Crystal	Symmetry	Method	Fermi-level density of states [per eV per atom]
La3Mg7In2	R-3m, No. 166	r2SCAN meta-GGA	0.83
La3Ni2Pt2Ge4	Immm, No. 71	r2SCAN meta-GGA	0.75
Ca2AgGe2	P4/mbm, No. 127	r2SCAN meta-GGA	0.42
Fe3Al2Ge	P63/mmc, No. 194	r2SCAN meta-GGA	0.33